Calculated properties

Calculations on BaScSe3 (C2/m, monoclinic) with r²SCAN+rVV10 yield a barium electric field gradient (V_zz) of 11.4 ×10²¹ V/m², an EFG asymmetry (Ba) of 0.85, a magnitude of the Ba quadrupole coupling constant of 64.9 MHz, a frequency of the uppermost Ba NQR line of 36.1 MHz, a scandium electric field gradient (V_zz) of 2.79 ×10²¹ V/m² and an EFG asymmetry (Sc) of 0.46.
Calculations on In4GaBi (Immm, orthorhombic) with r²SCAN yield a gallium electric field gradient (V_zz) of -4.94 ×10²¹ V/m², an EFG asymmetry (Ga) of 0.29, a magnitude of the Ga quadrupole coupling constant of 20.4 MHz, a frequency of the uppermost Ga NQR line of 10.4 MHz, a bismuth electric field gradient (V_zz) of -13.4 ×10²¹ V/m² and an EFG asymmetry (Bi) of 0.46.
With r²SCAN, we obtain for YAg2Al3 (P6/mmm) an yttrium electric field gradient (V_zz) of 3.89 ×10²¹ V/m², an EFG asymmetry (Y) of 0.00, a silver electric field gradient (V_zz) of -3.68 ×10²¹ V/m², an EFG asymmetry (Ag) of 0.00, an aluminum electric field gradient (V_zz) of -0.36 ×10²¹ V/m² and an EFG asymmetry (Al) of 0.66.
Calculations on ordered Mg0.8Zn0.2Se (R3m, rhombohedral) with r²SCAN+rVV10 yield a zinc electric field gradient (V_zz) of -0.77 ×10²¹ V/m², an EFG asymmetry (Zn) of 0.00, a magnitude of the Zn quadrupole coupling constant of 2.28 MHz and a frequency of the uppermost Zn NQR line of 0.685 MHz.